Nb2N (diniobium nitride) (space group P-31m), H interstitial migration | r²SCAN+rVV10 on rescaled r²SCAN geometries (remark: not checked against measurements; reaching this path from the most stable site may cost more) | migration barrier for diffusion in three dimensions (without zero-point energy) 0.97 eV | migration barrier for diffusion in three dimensions (with zero-point energy from r2SCAN) 1.04 eV
Mo3Si (trimolybdenum silicide) (space group Pm-3n), F interstitial migration | r2SCAN (remark: not checked against measurements) | migration barrier for diffusion in three dimensions (without zero-point energy) 0.38 eV | migration barrier for diffusion in three dimensions (with zero-point energy) 0.36 eV
Pt (platinum) (space group Fm-3m), Cl interstitial migration | PBEsol on rescaled r²SCAN geometries (remark: not checked against measurements; run without spin, though r2SCAN would give the crystal moments; the small cell strains the interstitial, raising its energy; the small cell strains the saddle, raising its energy) | migration barrier for diffusion in three dimensions (without zero-point energy) 0.95 eV | migration barrier for diffusion in three dimensions (with zero-point energy from r2SCAN) 0.92 eV
Ni (nickel) (space group Fm-3m), He interstitial migration, FM | RPBE (remark: not checked against measurements) | migration barrier for diffusion in three dimensions (without zero-point energy) 0.12 eV | migration barrier for diffusion in three dimensions (with zero-point energy) 0.10 eV
AlIr (space group Pm-3m), O interstitial migration | r²SCAN+rVV10 on rescaled r²SCAN geometries (remark: not checked against measurements; the real crystal is probably full of vacancies, unlike this ideal one) | migration barrier for diffusion in three dimensions (without zero-point energy) 0.24 eV | migration barrier for diffusion in three dimensions (with zero-point energy from r2SCAN) 0.21 eV
ZrN (space group Fm-3m), H migration by the interstitial mechanism | r2SCAN (remark: not checked against measurements) | migration barrier for diffusion in three dimensions (without zero-point energy) 1.34 eV | migration barrier for diffusion in three dimensions (with zero-point energy) 1.31 eV
Ru2Al3 (space group I4/mmm), N migration by the interstitial mechanism | r²SCAN+rVV10 on rescaled r²SCAN geometries (remark: not checked against measurements; reaching this path from the most stable site may cost more) | migration barrier for diffusion in three dimensions (without zero-point energy) 2.62 eV | migration barrier for diffusion in three dimensions (with zero-point energy from r2SCAN) 2.59 eV
AuAl2 (purple plague) (space group Fm-3m), O interstitial migration | PBEsol on rescaled r²SCAN geometries (remark: not checked against measurements) | migration barrier for diffusion in three dimensions (without zero-point energy) 0.15 eV | migration barrier for diffusion in three dimensions (with zero-point energy from r2SCAN) 0.13 eV
TaC (space group Fm-3m), H migration by the interstitial mechanism | RPBE on rescaled r²SCAN geometries (remark: not checked against measurements) | migration barrier for diffusion in three dimensions (without zero-point energy) 0.35 eV | migration barrier for diffusion in three dimensions (with zero-point energy from r2SCAN) 0.23 eV
Pd (space group Fm-3m), S migration by the interstitial mechanism | r2SCAN (remark: not checked against measurements; run without spin, though r2SCAN would give the crystal moments) | migration barrier for diffusion in three dimensions (without zero-point energy) 1.10 eV | migration barrier for diffusion in three dimensions (with zero-point energy) 1.08 eV
NiAl (space group Pm-3m), Cl migration by the interstitial mechanism | r2SCAN (remark: not checked against measurements; the small cell strains the interstitial, raising its energy; the small cell strains the saddle, raising its energy) | migration barrier for diffusion in three dimensions (without zero-point energy) 0.28 eV | migration barrier for diffusion in three dimensions (with zero-point energy) 0.26 eV
Rh (rhodium) (space group Fm-3m), N interstitial migration | PBEsol on rescaled r²SCAN geometries (remark: the same calculation in r2SCAN missed its lab check on diffusivities) | migration barrier for diffusion in three dimensions (without zero-point energy) 1.42 eV | migration barrier for diffusion in three dimensions (with zero-point energy from r2SCAN) 1.42 eV